{"formula": "K3PaPu2Te6", "sg": "C2/m", "xc": "HSE", "computed min. direct gap [eV]": 0.46}
{"formula": "ScIrAu2", "sg": "P4/mmm", "xc": "HSE", "computed band gap with SOC [eV]": 0.00}
{"formula": "KTiBr3", "sg": "P1", "xc": "r²SCAN+U+rVV10", "K/μ": 2.16, "longitudinal speed of sound [km/s]": 2.66, "speed of sound (transverse waves) [km/s]": 1.42, "average speed of sound [km/s]": 1.59, "Debye temperature (Θ_D) [K]": 152, "theoretical minimum κ_L [W m⁻¹ K⁻¹]": 0.32}
{"formula": "Sc5Zr3N8", "sg": "R-3m", "xc": "r²SCAN", "unscreened Drude plasma frequency ħω_p [eV]": 5.86, "lowest plasmon energy [eV]": 2.12, "width of the transparent window on the high-energy side of the plasmon [eV]": 0.63, "−ε′/ε″ (633 nm)": 2.3, "opaque-surface solar absorptance α_sol [%]": 37, "daylight transmission at 10 nm thickness [%]": 94}